Relaxed structures from a DFT study of these cases:
- P on Si's site with added H near the interface of Si3N4 on Si(001)
- P on Si's site near the interface of Si3N4 on Si(001)

They can include metastable forms and reference structures, such as a clean host or a free molecule. Learned potentials proposed many of the starting structures, and made any amorphous part.

A periodic cell (H19N72PSi162), relaxed in r2SCAN:
254
Lattice="11.5491 0 0 0 11.5491 0 0.5542 0.4135 28.1478" pbc="T T T"
N 6.855 3.561 0.007
Si 6.564 8.964 0.039
N 11.405 5.045 0.085
N 6.561 10.652 0.12
H 0.111 6.01 0.259
N 4.033 3.964 0.46
N 4.16 0.235 0.571
Si 9.717 0.475 0.793
Si 9.926 4.577 0.974
Si 9.718 8.485 0.972
Si 2.479 3.48 1.141
Si 5.64 3.83 1.198
Si 2.552 11.537 1.238
Si 2.813 7.746 1.326
Si 5.651 11.434 1.409
Si 5.208 7.853 1.538
Si 9.972 2.393 2.208
Si 2.125 5.686 2.345
Si 9.77 6.409 2.375
Si 5.997 1.957 2.542
Si 5.885 5.836 2.511
Si 9.63 10.225 2.481
Si 2.166 9.658 2.578
Si 2.271 1.829 2.702
Si 5.717 9.693 2.924
Si 8.025 2.215 3.693
Si 0.183 6.075 3.703
Si 0.203 2.171 3.784
Si 7.874 6.087 3.776
Si 0.099 9.911 3.763
Si 3.963 5.81 3.894
Si 7.821 9.884 3.95
Si 4.169 1.986 4.022
Si 3.844 9.772 4.218
Si 0.182 4.129 5.115
Si 7.929 4.112 5.115
Si 0.164 7.95 5.137
Si 0.163 0.25 5.19
Si 7.865 0.332 5.18
Si 4.048 3.961 5.3
Si 3.942 7.742 5.331
Si 7.854 7.926 5.251
Si 4.037 0.186 5.449
Si 9.766 0.238 6.546
Si 9.826 4.088 6.523
Si 2.055 0.26 6.635
Si 6.021 4.049 6.562
Si 2.064 4.056 6.569
Si 2.002 7.865 6.627
Si 5.929 7.854 6.607
Si 9.82 7.878 6.564
Si 6.015 0.207 6.677
Si 9.807 2.175 7.917
Si 2.107 9.845 7.899
Si 9.741 9.848 7.875
Si 2.038 2.174 7.988
Si 5.976 2.16 7.981
Si 5.968 5.944 7.966
Si 2.054 5.953 7.978
Si 9.816 5.973 7.958
Si 5.963 9.768 7.978
P 11.693 10.483 8.778
Si 4.006 2.161 9.295
Si 7.907 2.157 9.318
Si 7.886 5.947 9.324
Si 4.011 5.956 9.298
Si 4 9.763 9.332
Si 11.682 2.22 9.357
Si 11.715 5.942 9.356
Si 7.885 9.731 9.362
H 11.744 8.947 10.284
Si 4.017 0.185 10.593
Si 7.881 0.183 10.602
Si 11.702 0.252 10.584
Si 3.999 4.065 10.693
Si 7.88 4.061 10.727
Si 4.009 7.827 10.727
Si 11.716 4.092 10.76
Si 7.882 7.801 10.764
Si 11.745 7.618 10.97
Si 5.945 0.207 11.928
Si 9.799 11.61 11.944
Si 2.092 11.691 11.933
Si 9.796 4.047 12.106
Si 2.114 4.055 12.113
Si 5.915 4.074 12.056
Si 5.921 7.812 12.117
Si 2.17 7.738 12.224
Si 9.762 7.696 12.196
Si 9.818 2.011 13.248
Si 2.134 2.054 13.336
Si 5.882 2.109 13.318
Si 2.073 9.811 13.34
Si 5.975 9.855 13.287
Si 9.798 9.714 13.363
Si 5.882 5.891 13.583
Si 2.174 5.859 13.675
Si 9.775 5.85 13.66
Si 7.862 1.985 14.52
Si 11.727 1.993 14.593
Si 4.046 10.002 14.583
Si 7.862 9.715 14.685
Si 11.707 9.752 14.724
Si 4.018 2.163 14.787
Si 7.793 5.803 14.966
Si 11.765 5.891 15.016
Si 4.048 5.884 15.167
Si 7.85 11.695 15.93
Si 4.125 8.2 15.987
Si 11.642 11.701 16.027
Si 4.015 0.26 16.137
Si 7.866 3.696 16.085
Si 11.721 3.757 16.105
Si 7.771 7.843 16.161
Si 11.841 7.955 16.26
Si 4.004 3.769 16.587
H 9.616 9.771 17.133
Si 9.684 0.657 17.291
Si 9.8 3.126 17.289
Si 9.742 8.283 17.316
Si 2.361 8.666 17.406
Si 6.032 11.679 17.398
Si 1.992 11.771 17.408
Si 5.912 8.514 17.478
Si 6.177 3.182 17.65
Si 1.814 3.288 17.739
N 6.076 10.114 18.195
N 2.111 10.232 18.269
N 6.29 1.523 18.467
N 1.629 1.623 18.49
N 2.774 7.422 18.559
H 6.384 6.644 18.805
N 5.664 7.361 18.754
N 9.813 3.981 18.872
N 6.658 4.316 18.939
N 1.346 4.513 18.94
H 11.587 7.167 18.912
H 6.81 10.08 18.914
N 4.026 5.089 19.435
Si 4.184 6.822 19.414
Si 9.927 11.146 19.41
N 11.131 9.881 19.451
Si 1.358 7.321 19.551
Si 9.821 8.705 19.619
Si 8.235 4.055 19.669
Si 11.339 4.238 19.757
Si 1.245 10.137 19.802
Si 0.784 1.355 20.058
N 8.745 10.069 20.125
N 10.669 0.86 20.237
Si 6.427 1.672 20.223
Si 5.379 4.289 20.184
Si 2.479 4.882 20.265
H 10.049 1.643 20.417
N 7.834 2.61 20.617
N 1.635 8.721 20.559
N 5.114 2.694 20.696
N 0.51 2.916 20.659
N 1.754 6.32 20.826
N 1.593 11.524 20.816
H 4.01 10.246 20.875
N 9.299 7.754 20.989
N 8.401 5.042 21.081
H 6.129 8.652 21.05
N 4.164 7.165 21.188
N 10.959 5.062 21.264
N 6.001 0.554 21.511
Si 2.586 7.716 21.538
H 6.529 5.785 21.597
Si 8.352 9.21 21.604
N 5.792 5.093 21.66
Si 9.602 6.144 21.679
N 6.626 9.21 21.744
N 3.103 4.364 21.812
N 3.995 10.389 21.886
Si 11.256 3.484 22.044
Si 8.305 3.585 21.993
Si 4.892 1.79 22.155
Si 4.297 5.695 22.21
Si 2.66 11.467 22.233
Si 5.707 10.566 22.296
N 3.177 1.569 22.364
N 9.791 2.776 22.382
H 11.603 8.772 22.494
Si 2.512 3.101 22.837
H 11.034 11.57 22.799
N 11.316 7.976 23.051
N 2.421 8.078 23.122
N 0.828 3.039 23.216
N 8.972 9.539 23.232
N 9.299 6.415 23.414
N 7.998 3.809 23.706
N 5.448 2.036 23.813
Si 9.825 8.084 23.83
N 2.106 10.837 23.811
N 10.901 11.525 23.809
N 8.229 0.944 23.853
Si 9.111 2.414 23.904
N 4.227 5.945 23.912
Si 1.11 7.431 23.936
N 6.058 10.824 24.004
N 1.362 5.787 24.081
H 4.447 7.926 24.242
Si 9.236 11.083 24.175
Si 2.676 9.246 24.324
Si 6.594 0.884 24.44
N 3.087 3.529 24.374
H 0.6 5.271 24.511
Si 8.398 5.328 24.474
Si 2.83 5.204 24.738
N 4.31 8.824 24.697
Si 11.989 2.745 24.84
Si 0.808 11.542 24.774
N 7.05 6.305 24.88
Si 5.503 5.644 25.014
N 10.282 2.512 25.074
Si 4.474 2.8 25.067
N 1.411 8.432 25.333
Si 5.565 9.774 25.29
N 1.3 1.489 25.532
N 10.103 8.4 25.556
N 5.242 4.145 25.79
N 11.951 4.089 25.897
N 8.819 10.844 25.853
N 9.123 4.894 26.005
N 11.898 10.717 26.147
N 6.583 1.014 26.184
Si 10.311 3.729 26.248
N 3.931 1.736 26.312
N 6.989 8.849 26.278
Si 11.67 9.04 26.266
Si 6.775 7.085 26.437
Si 8.826 9.232 26.353
N 2.815 5.35 26.477
N 4.755 10.584 26.523
N 5.198 6.529 26.561
Si 2.313 1.726 26.938
Si 8.01 0.399 27.027
Si 5.043 0.64 26.999
H 4.042 10.044 26.996
Si 4.441 5.077 27.063
Si 1.419 4.587 27.152
H 10.266 3.271 27.634
Si 8.591 5.102 27.672
N 7.8 6.601 27.681
Si 12.003 11.086 27.824
N 9.04 1.343 27.893
N 2.062 3.195 27.932
H 2.982 8.345 28.044
N 11.608 9.257 28.032
N 2.042 11.896 27.996
H 7.737 3.003 28.099
H 8.39 7.333 28.067
N 8.846 9.015 28.064

A periodic cell (H19N72PSi162, charge +1, net moment 1 μB), relaxed in r2SCAN:
254
Lattice="11.5491 0 0 0 11.5491 0 0.5542 0.4135 28.1478" pbc="T T T"
N 6.85 3.53 0.037
Si 6.556 8.949 0.03
N 11.399 5.029 0.09
N 6.555 10.638 0.124
H 0.085 6.003 0.241
N 4.018 3.933 0.458
N 4.148 0.222 0.569
Si 9.71 0.463 0.786
Si 9.918 4.559 0.969
Si 9.711 8.472 0.963
Si 2.464 3.458 1.136
Si 5.615 3.797 1.206
Si 2.541 11.518 1.229
Si 2.797 7.721 1.315
Si 5.635 11.412 1.405
Si 5.193 7.834 1.529
Si 9.957 2.373 2.206
Si 2.109 5.661 2.335
Si 9.758 6.392 2.367
Si 5.853 5.806 2.493
Si 9.617 10.211 2.474
Si 5.962 1.919 2.569
Si 2.15 9.634 2.565
Si 2.252 1.804 2.697
Si 5.694 9.673 2.919
Si 8.009 2.185 3.69
Si 7.845 6.035 3.735
Si 0.172 6.056 3.694
Si 0.188 2.151 3.782
Si 0.084 9.885 3.753
Si 3.941 5.776 3.888
Si 7.803 9.851 3.931
Si 4.119 1.926 4.06
Si 3.82 9.732 4.213
Si 0.175 4.111 5.106
Si 7.919 4.084 5.108
Si 0.145 7.933 5.129
Si 0.142 0.22 5.181
Si 7.835 0.297 5.169
Si 7.796 7.868 5.189
Si 4.039 3.928 5.297
Si 3.915 7.709 5.328
Si 3.969 0.109 5.502
Si 9.747 0.234 6.525
Si 9.825 4.065 6.513
Si 9.752 7.813 6.478
Si 2.057 4.032 6.556
Si 6.014 4.033 6.554
Si 1.978 7.842 6.634
Si 5.907 7.833 6.592
Si 1.97 0.208 6.708
Si 5.989 0.194 6.674
Si 9.483 9.78 7.7
Si 9.801 2.152 7.914
Si 9.804 5.959 7.935
Si 2.051 2.163 7.989
Si 5.976 2.15 7.975
Si 2.067 5.923 7.964
Si 5.967 5.93 7.955
Si 2.131 9.77 8.003
Si 5.949 9.758 7.953
H 10.804 9.731 8.69
Si 11.695 2.14 9.333
Si 4.019 2.16 9.301
Si 7.907 2.156 9.315
Si 7.886 5.944 9.31
Si 11.722 5.94 9.324
Si 4.02 5.953 9.293
Si 7.824 9.74 9.343
Si 4.055 9.776 9.337
P 0.564 9.74 9.663
Si 4.05 0.196 10.607
Si 7.908 0.188 10.592
Si 0.24 0.208 10.713
Si 4.012 4.071 10.691
Si 7.888 4.067 10.718
Si 4.052 7.835 10.712
Si 7.894 7.815 10.731
Si 11.727 4.061 10.754
Si 0.267 7.768 10.831
Si 5.981 0.225 11.935
Si 2.177 0.218 12.019
Si 9.81 11.644 11.965
Si 2.13 4.08 12.109
Si 5.929 4.085 12.052
Si 9.807 4.069 12.092
Si 5.953 7.825 12.114
Si 9.817 7.802 12.108
Si 2.2 7.813 12.187
Si 5.907 2.128 13.323
Si 9.838 2.051 13.258
Si 5.999 9.869 13.285
Si 2.181 2.122 13.391
Si 9.817 9.755 13.377
Si 2.105 9.852 13.365
Si 2.179 5.909 13.643
Si 5.906 5.909 13.572
Si 9.834 5.918 13.591
Si 7.883 2.012 14.526
Si 11.748 2.02 14.603
Si 4.08 10.02 14.597
Si 7.878 9.733 14.691
Si 11.73 9.777 14.733
Si 4.062 2.2 14.817
Si 7.84 5.845 14.922
Si 11.785 5.924 15.001
Si 4.064 5.916 15.147
Si 7.87 11.718 15.928
Si 4.145 8.217 15.993
Si 11.658 11.726 16.033
Si 4.035 0.281 16.143
Si 7.895 3.737 16.073
Si 11.735 3.788 16.104
Si 7.791 7.86 16.157
Si 11.858 7.976 16.26
Si 4.025 3.806 16.6
H 9.629 9.787 17.127
Si 9.698 0.678 17.294
Si 9.816 3.151 17.29
Si 9.758 8.3 17.318
Si 2.377 8.681 17.408
Si 6.053 11.699 17.398
Si 2.009 11.788 17.411
Si 5.931 8.527 17.483
Si 6.198 3.215 17.648
Si 1.827 3.307 17.741
N 6.104 10.132 18.188
N 2.122 10.247 18.265
N 6.308 1.549 18.456
N 1.642 1.641 18.487
N 2.787 7.433 18.554
H 6.406 6.673 18.835
N 5.676 7.376 18.756
N 9.823 3.999 18.872
N 6.671 4.336 18.942
N 1.355 4.526 18.94
H 11.6 7.177 18.901
H 6.83 10.097 18.915
N 4.036 5.099 19.435
Si 4.196 6.833 19.417
N 11.141 9.889 19.445
Si 9.937 11.154 19.413
Si 1.369 7.33 19.546
Si 9.831 8.713 19.623
Si 8.245 4.067 19.673
Si 11.349 4.251 19.761
Si 1.254 10.148 19.8
Si 0.794 1.367 20.057
N 8.756 10.076 20.126
N 10.68 0.872 20.23
Si 6.436 1.683 20.22
Si 5.389 4.3 20.187
Si 2.489 4.891 20.266
H 10.058 1.653 20.411
N 7.843 2.619 20.613
N 1.645 8.73 20.553
N 5.121 2.702 20.693
N 0.518 2.927 20.657
N 1.761 6.329 20.822
N 1.6 11.534 20.812
H 4.011 10.253 20.871
N 9.304 7.758 20.988
H 6.134 8.656 21.042
N 8.408 5.048 21.086
N 4.171 7.171 21.19
N 10.966 5.068 21.269
N 6.005 0.559 21.503
Si 2.593 7.724 21.536
H 6.533 5.793 21.607
Si 8.355 9.213 21.604
N 5.798 5.1 21.666
Si 9.609 6.149 21.685
N 6.63 9.215 21.736
N 3.108 4.369 21.812
N 3.998 10.393 21.883
Si 11.259 3.486 22.044
Si 8.31 3.589 21.994
Si 4.896 1.794 22.15
Si 4.3 5.699 22.214
Si 2.665 11.471 22.233
Si 5.71 10.569 22.29
N 3.182 1.573 22.358
N 9.794 2.776 22.382
H 11.599 8.771 22.496
Si 2.514 3.103 22.833
H 11.028 11.569 22.797
N 11.312 7.971 23.048
N 2.418 8.078 23.12
N 0.83 3.035 23.215
N 8.97 9.536 23.234
N 9.297 6.412 23.42
N 7.997 3.805 23.706
N 5.447 2.033 23.811
Si 9.823 8.08 23.832
N 2.106 10.837 23.808
N 10.897 11.521 23.807
N 8.227 0.94 23.854
Si 9.11 2.41 23.901
N 4.225 5.944 23.916
Si 1.109 7.427 23.932
N 6.058 10.82 24
N 1.361 5.784 24.08
H 4.443 7.92 24.239
Si 9.233 11.078 24.176
Si 2.675 9.245 24.321
Si 6.592 0.879 24.439
N 3.086 3.526 24.373
H 0.597 5.268 24.506
Si 8.393 5.322 24.478
Si 2.827 5.2 24.738
N 4.307 8.818 24.694
Si 11.985 2.741 24.836
Si 0.804 11.537 24.77
N 7.046 6.299 24.887
Si 5.499 5.636 25.018
N 10.279 2.505 25.074
Si 4.471 2.794 25.064
N 1.409 8.428 25.33
Si 5.561 9.768 25.283
N 1.294 1.483 25.53
N 10.1 8.392 25.557
N 5.241 4.135 25.792
N 11.944 4.086 25.893
N 8.814 10.836 25.856
N 9.108 4.878 26.015
N 11.89 10.71 26.143
N 6.577 1.005 26.185
Si 10.306 3.72 26.248
N 3.924 1.73 26.311
N 6.985 8.838 26.283
Si 11.666 9.032 26.26
Si 6.769 7.072 26.443
Si 8.823 9.223 26.352
N 2.809 5.338 26.48
N 4.753 10.575 26.522
N 5.193 6.517 26.57
Si 2.304 1.717 26.933
Si 5.035 0.632 26.993
H 4.032 10.036 26.983
Si 8.001 11.937 27.026
Si 1.412 4.577 27.149
Si 4.435 5.062 27.063
H 10.272 3.261 27.635
Si 8.574 5.079 27.68
N 7.785 6.581 27.696
Si 11.996 11.075 27.817
N 9.027 1.334 27.898
N 2.046 3.181 27.933
H 2.963 8.317 28.035
N 11.602 9.248 28.03
N 2.033 11.884 27.991
H 7.74 2.974 28.123
H 8.386 7.309 28.071
N 8.839 9 28.063

A periodic cell (H19N72PSi162, charge +1, net moment 1 μB), relaxed in r2SCAN:
254
Lattice="11.5491 0 0 0 11.5491 0 0.5542 0.4135 28.1478" pbc="T T T"
N 6.868 3.524 0.044
Si 6.566 8.945 0.032
N 11.41 5.019 0.101
N 6.565 10.634 0.124
H 0.103 5.99 0.262
N 4.043 3.921 0.47
N 4.163 0.224 0.571
Si 9.72 0.456 0.789
Si 9.924 4.553 0.974
Si 9.721 8.468 0.964
Si 2.483 3.446 1.142
Si 5.643 3.789 1.222
Si 2.556 11.512 1.229
Si 2.818 7.713 1.319
Si 5.649 11.408 1.407
Si 5.214 7.829 1.539
Si 9.966 2.36 2.218
Si 2.13 5.651 2.334
Si 9.77 6.388 2.372
Si 5.88 5.806 2.513
Si 9.633 10.205 2.479
Si 5.994 1.901 2.587
Si 2.17 9.629 2.564
Si 2.265 1.791 2.705
Si 5.713 9.672 2.925
Si 8.042 2.145 3.734
Si 0.188 6.035 3.683
Si 0.106 9.879 3.748
Si 0.196 2.134 3.788
Si 7.877 6.039 3.768
Si 3.959 5.775 3.894
Si 7.823 9.845 3.941
Si 4.138 1.924 4.058
Si 3.838 9.733 4.215
Si 0.18 4.095 5.106
Si 7.926 4.065 5.115
Si 0.187 7.917 5.103
Si 0.159 0.201 5.198
Si 7.897 0.244 5.245
Si 7.84 7.889 5.227
Si 4.046 3.925 5.298
Si 3.944 7.712 5.329
Si 3.998 0.112 5.498
Si 9.825 4.02 6.507
Si 9.831 7.797 6.481
Si 9.817 0.135 6.626
Si 2.062 4.033 6.553
Si 6.017 4.032 6.558
Si 2.002 7.846 6.623
Si 5.93 7.836 6.603
Si 2 0.216 6.694
Si 6.006 0.192 6.686
Si 9.804 2.119 7.924
Si 9.807 5.92 7.909
Si 2.045 2.166 7.987
Si 5.974 2.153 7.98
Si 2.061 5.927 7.957
Si 5.967 5.93 7.959
Si 2.075 9.785 7.984
Si 5.954 9.764 7.961
Si 9.814 9.592 8.083
H 9.74 8.252 8.96
Si 4.01 2.165 9.298
Si 7.902 2.172 9.32
Si 11.688 2.167 9.335
Si 11.707 5.949 9.308
Si 4.01 5.959 9.288
Si 7.887 5.97 9.306
Si 4.02 9.778 9.335
P 0.227 9.788 9.383
Si 7.811 9.778 9.403
Si 4.024 0.199 10.6
Si 7.873 0.226 10.624
Si 11.73 0.197 10.642
Si 3.998 4.077 10.686
Si 7.879 4.09 10.714
Si 11.713 4.083 10.749
Si 4.015 7.842 10.708
Si 11.733 7.84 10.735
Si 7.837 7.832 10.755
Si 5.94 0.233 11.948
Si 2.121 0.202 11.97
Si 5.914 4.095 12.047
Si 9.792 11.664 11.965
Si 2.11 4.089 12.098
Si 9.794 4.083 12.09
Si 2.122 7.847 12.125
Si 5.902 7.825 12.127
Si 9.783 7.816 12.092
Si 5.88 2.141 13.324
Si 9.819 2.066 13.258
Si 2.073 9.86 13.347
Si 5.971 9.873 13.289
Si 2.14 2.113 13.356
Si 9.794 9.765 13.368
Si 2.132 5.937 13.604
Si 5.873 5.911 13.575
Si 9.81 5.934 13.582
Si 7.861 2.02 14.524
Si 11.727 2.028 14.6
Si 4.046 10.028 14.586
Si 7.858 9.742 14.686
Si 11.706 9.784 14.725
Si 4.022 2.201 14.797
Si 7.815 5.856 14.916
Si 11.759 5.934 14.991
Si 4.019 5.931 15.125
Si 7.854 11.726 15.925
Si 4.12 8.225 15.982
Si 11.641 11.732 16.029
Si 4.013 0.288 16.133
Si 7.88 3.746 16.07
Si 11.722 3.798 16.098
Si 7.773 7.869 16.152
Si 11.839 7.983 16.254
Si 3.994 3.811 16.581
H 9.612 9.792 17.13
Si 9.683 0.684 17.293
Si 9.803 3.158 17.285
Si 9.741 8.305 17.315
Si 2.36 8.685 17.406
Si 6.033 11.707 17.39
Si 1.992 11.792 17.407
Si 5.91 8.534 17.471
Si 6.182 3.223 17.642
Si 1.812 3.314 17.737
N 6.079 10.138 18.18
N 2.11 10.251 18.262
N 1.63 1.645 18.482
N 6.289 1.556 18.45
N 2.773 7.436 18.552
N 5.659 7.379 18.742
H 6.391 6.679 18.818
N 9.815 4.003 18.87
N 6.66 4.339 18.94
N 1.345 4.531 18.939
H 11.588 7.182 18.906
H 6.804 10.102 18.908
N 4.026 5.1 19.434
Si 4.184 6.834 19.412
N 11.133 9.892 19.443
Si 9.929 11.157 19.412
Si 1.358 7.333 19.548
Si 9.824 8.716 19.622
Si 8.236 4.07 19.67
Si 11.34 4.253 19.76
Si 1.246 10.151 19.799
Si 0.788 1.37 20.055
N 8.75 10.079 20.128
N 10.674 0.875 20.228
Si 6.428 1.687 20.215
Si 5.38 4.303 20.187
Si 2.48 4.894 20.267
H 10.053 1.655 20.413
N 7.837 2.62 20.609
N 1.638 8.734 20.555
N 5.116 2.705 20.695
N 0.515 2.93 20.657
N 1.754 6.333 20.822
N 1.596 11.538 20.811
H 4.011 10.254 20.87
N 9.302 7.76 20.988
H 6.13 8.652 21.049
N 8.402 5.048 21.085
N 4.166 7.173 21.186
N 10.961 5.069 21.27
N 6.003 0.56 21.5
Si 2.589 7.727 21.534
H 6.53 5.793 21.605
Si 8.353 9.213 21.605
N 5.792 5.102 21.665
Si 9.605 6.149 21.684
N 6.628 9.214 21.739
N 3.103 4.374 21.814
N 3.997 10.394 21.882
Si 11.258 3.488 22.045
Si 8.309 3.587 21.992
Si 4.895 1.794 22.151
Si 4.297 5.704 22.215
Si 2.663 11.473 22.231
Si 5.709 10.57 22.289
N 3.181 1.575 22.36
N 9.794 2.775 22.379
H 11.603 8.765 22.492
Si 2.515 3.106 22.835
H 11.034 11.566 22.799
N 11.316 7.968 23.05
N 2.421 8.076 23.12
N 0.83 3.039 23.216
N 8.973 9.534 23.234
N 9.297 6.412 23.419
N 8 3.804 23.705
N 5.451 2.031 23.811
Si 9.827 8.079 23.831
N 2.108 10.836 23.808
N 10.901 11.519 23.809
N 8.231 0.939 23.854
Si 9.114 2.409 23.9
N 4.228 5.943 23.92
Si 1.113 7.426 23.935
N 6.06 10.82 24
N 1.366 5.783 24.092
H 4.446 7.919 24.242
Si 9.238 11.076 24.176
Si 2.678 9.245 24.32
Si 6.597 0.878 24.439
N 3.09 3.525 24.376
H 0.602 5.269 24.519
Si 8.397 5.321 24.478
Si 2.833 5.199 24.747
N 4.311 8.818 24.695
Si 11.991 2.74 24.838
Si 0.807 11.535 24.771
N 7.05 6.296 24.889
Si 5.503 5.634 25.021
N 10.284 2.506 25.072
Si 4.476 2.791 25.065
N 1.415 8.428 25.33
Si 5.566 9.767 25.284
N 1.299 1.481 25.532
N 10.107 8.389 25.556
N 5.249 4.131 25.794
N 11.952 4.08 25.903
N 8.82 10.833 25.856
N 9.116 4.878 26.015
N 11.895 10.709 26.145
N 6.585 1.003 26.186
Si 10.312 3.718 26.249
N 3.933 1.726 26.311
N 6.992 8.834 26.285
Si 11.672 9.03 26.26
Si 6.776 7.069 26.447
Si 8.83 9.22 26.352
N 2.821 5.329 26.49
N 4.762 10.573 26.525
N 5.201 6.511 26.577
Si 2.314 1.711 26.933
Si 5.045 0.63 26.994
H 4.038 10.036 26.984
Si 8.009 11.934 27.026
Si 4.45 5.052 27.073
Si 1.422 4.568 27.159
H 10.27 3.256 27.636
Si 8.585 5.077 27.681
N 7.793 6.577 27.699
Si 12.007 11.07 27.82
N 9.038 1.327 27.901
N 2.061 3.173 27.939
H 2.987 8.312 28.038
N 11.612 9.243 28.031
N 2.045 11.877 27.992
H 7.762 2.969 28.132
H 8.395 7.306 28.073
N 8.85 8.996 28.064
